{"compound": "Th₂CI₃", "space_group": "Pbcn", "method": "r²SCAN+D4", "formation energy [eV/atom]": -1.1}
{"compound": "AgGaO2", "space_group": "Pna21", "system": "(210) surface", "method": "DFT (r2SCAN)", "surface energy [J/m2]": 1.0}
{"compound": "MgBeSn2P4", "space_group": "I-4", "system": "interstitial Ag", "method": "the study of a defect (r²SCAN, against HSE06's band edges)", "defect's formation energy in mid-gap, under the growth that favours it [eV]": 1.82, "interstitial's formation energy in mid-gap, from its element [eV]": 1.82}
{"compound": "Ge₃₈BiSb₇I₈", "space_group": "R3", "method": "HSEsol", "formation energy [eV/atom]": -0.1}
{"compound": "HgCdTe2", "space_group": "P-4m2", "system": "interstitial S", "method": "r²SCAN+rVV10", "binding energy of one added S atom [eV]": -0.87, "volume that one added S atom takes up [Å³]": 7.6, "change of the cell's net moment with one S atom added [μB]": 0.00}
{"compound": "FeCoGe4", "space_group": "I422", "method": "DFT (r2SCAN)", "bulk modulus [GPa]": 115}
{"compound": "(101̄)-oriented Zr₅ScN₆ surface", "space_group": "C2/m", "method": "DFT (r2SCAN)", "surface energy [J/m2]": 1.6}
{"compound": "CrY₂₀Si₁₁", "space_group": "Amm2", "method": "DFT (r2SCAN)", "magnetic moment [μB/atom]": 0.1}